Calculated properties

| Formula | Space group | Theory | Calculated band gap [eV] |
|---|---|---|---|
| Mg5S2Se2Te | R3m | TM | 1.6 |